Calculated properties

crystal, system, functional, remark, result
amorphous 1:4:1 indium-gallium-zinc oxide, "O atom (neighbours Ga at 1.83 Å (which has 4 O), Ga at 1.96 Å (4 O), Zn at 1.98 Å (4 O); 2.56 Å from the defect) at an O vacancy holding one H (charge +1; as H on metal; the missing O was bonded to 2 Ga and 1 Zn; nearest metals Zn at 1.6 Å, Ga at 1.7 Å, Ga at 3.1 Å, Ga at 3.1 Å and Ga at 3.3 Å)", r²SCAN, "not checked against measurements; a learned potential made the glass; without the cell's charged background, about 0.2 eV higher per unit of positive charge; with the core hole its sign may differ", "O 1s XPS binding energy shift (initial-state approximation) referenced to the mean of all O sites in the defect-free film -0.40 eV; O 1s binding energy shift in the initial-state approximation, relative to the same atom without the defect -0.77 eV"
a-Ga-Zn-O (cation ratio Ga:Zn = 5:1), "Ga atom (bonded to 4 O; 3.02 Å from the defect) at an O vacancy with one H 2.2 Å away (charge -1; as H on metal; the missing O was bonded to 2 Ga and 1 Zn; the metals nearest to the vacant site are Ga at 1.4 Å, Ga at 1.6 Å, Zn at 2.4 Å, Ga at 2.7 Å and Zn at 3.1 Å)", LAK on r2SCAN geometries, such values missed their lab check; a learned potential made the glass; metals trap two of the electrons, ⁷¹Ga quadrupolar coupling constant C_Q -6.4 MHz